Simulation summary

At the GGA-PBEsol level, Hg2SnS3 (space group P-3m1) shows a formation enthalpy of -0.25 eV per atom.